Calculated properties

At the r2SCAN level, Pt5Ga3 on AlN(000-1) shows an interface energy of 1.58 J/m².
According to r²SCAN+rVV10, Zr(0001)/1L InSe (remark: the sheet didn't stay whole) has a unrelaxed work of separation of 4.636 J/m², a spacing of 1.984 Å, a work function of the contact of 4.369 eV and a change of vacuum level on adding the sheet of 0.735 eV.
At the r2SCAN level, YS on Si(110) shows an interface energy of 0.87 J/m².
According to r2SCAN, ZrC on 6H-SiC(000-1) has an interface energy of 1.87 J/m².